When a surface Zr atom (bonded to 6 O; 0.9 Å below the adsorbate-free surface's top heavy atom) beside reacted SiMe3Cl (split into C3H9Si (on O) and Cl (on Zr)) on ZrO2(001) (monoclinic, clean surface) (adsorbed at an areal density of 0.93/nm²) is calculated with PBEsol ΔSCF on r²SCAN+rVV10 geometries (remark: its lab check passed, but had no case like this; the surface is metastable, as it has a lower form; other products may be lower; less sure for a transition metal in a compound), the zirconium 3d5/2 core-electron binding energy shift (ΔCEBE) from the same level in the substrate is 0.01 eV. We ran RPBE ΔSCF on r²SCAN+rVV10 geometries on a Zr atom (bonded to 4 N) of intact adsorbed Zr(NMe2)4 on W(110) (clean surface) (adsorbed at an areal density of 0.88/nm²) (remark: not checked against measurements; at best metastable, as a reacted form is lower; less sure for a transition metal in a compound) and found that its core-level Zr 3d5/2 binding-energy shift (relative to Zr bonded to 4 N in gaseous Zr(NMe2)4, after adding the adsorbate-free surface's work function) is -0.69 eV. When a Zr atom (in C7H11NZr; bonded to N and 5 C, and to 3 O of the surface) of the adsorbed product of the step O-H* + O-Zr(C5H5)(NMe2)2* → (O)2Zr(C5H5)(NMe2)* + HNMe2 (earlier: ZrCp(NMe2)3 binds at O-H and loses NMe2 as HNMe2) on hydroxylated hexagonal La2O3(0001), with 10.0 OH per nm² (coverage 0.83 per nm²) is calculated with HSE06 ΔSCF on r²SCAN+rVV10 geometries (remark: not checked against measurements; one of several forms of this termination; the surface is metastable, as it has a lower form; the product may have lower forms; a little less sure, as it converged slowly; less sure for a transition metal in a compound), the Zr 3d5/2 core-level binding-energy shift relative to Zr bonded to 3 N and 5 C in gaseous ZrCp(NMe2)3 is -1.24 eV. We ran PBEsol ΔSCF on r²SCAN+rVV10 geometries on a Zr atom (in C6H18N3Zr; bonded to 3 N, and to 2 N of the surface) of the adsorbed product of the step N-Zr(NEtMe)3* + NH3 → N-Zr(NH2)(NEtMe)2* + HNEtMe (earlier: Zr(NEtMe)4 binds at N-H and loses NEtMe as HNEtMe) on β-Si3N4(0001) surface with 6.0 NH2 and 6.0 NH groups per nm² (adsorbed at an areal density of 0.67/nm²) (remark: not checked against measurements; the product may have lower forms; less sure for a transition metal in a compound) and found that its core-level Zr 3d5/2 binding-energy shift (relative to Zr bonded to 4 N in gaseous Zr(NEtMe)4) is -1.00 eV. We ran PBEsol ΔSCF on r²SCAN+rVV10 geometries on a Zr atom (in Cl3Zr; bonded to 3 Cl, and to 2 O of the surface) of the adsorbed product of the step O-H* + ZrCl4 → O-ZrCl3* + HCl on hydroxylated (001) face of anatase-phase TiO2 bearing 4.7 terminal OH groups per square nanometer (adsorbed at an areal density of 0.78/nm²) (remark: not checked against measurements; the real surface's full reconstruction is left out; the product may have lower forms; less sure for a transition metal in a compound) and found that its Zr 3d5/2 binding energy shift relative to Zr bonded to 4 Cl in gas-phase ZrCl4 is -1.72 eV. When a Zr atom (bonded to 4 Cl, and to Ge of the surface) of intact adsorbed ZrCl4 on clean Ge(100)-p(2×2) with buckled dimers (adsorbed at an areal density of 0.78/nm²) is calculated with r²SCAN ΔSCF on r²SCAN+rVV10 geometries (remark: not checked against measurements; less sure, as electrons probably drifted into a level that the hole pulls down; less sure for a transition metal in a compound), the Zr 3d5/2 binding energy shift relative to Zr bonded to 4 Cl in gas-phase ZrCl4 is -3.13 eV and the core-hole screening part of the Zr 3d5/2 CLS relative to Zr coordinated to 4 Cl in an isolated ZrCl4 molecule is -2.56 eV.